When a P_C center in rhombohedral Cr2C (R-3m) (14.3% P-doped) is calculated with DFT (r2SCAN), the density of electronic states g(E) within roughly 0.4 eV on either side of the Fermi level is 0.871 states/eV per atom. We ran hybrid DFT (HSE06) on orthorhombic NiYb(010) (Pnma) (11.7 Å thick layer) (remark: 4f levels left out) and found that its theoretical VBM–CBM gap is 0.00 eV. When tetragonal Ba2SrGa (P4/mmm) is calculated with r2SCAN+SOC, the ΔH_f is -0.22 eV per atom. When orthorhombic Ti5NbIr6(010) (Immm) (10.5 Å thick layer) is calculated with DFT (LDA), the density of electronic states g(E) within roughly 0.2 eV on either side of the Fermi level is 0.616 states/eV per atom.